crystal	space group	case	theory	remark	energy relative to the Amm2 order with 42% unlike pairs [meV/atom]
In$_8$P$_3$As$_5$	Pm	Pm atomic arrangement with 46% mixed pairs	HSE06 hybrid DFT	doubtful: it includes the strain energy of another functional's geometry	-0.503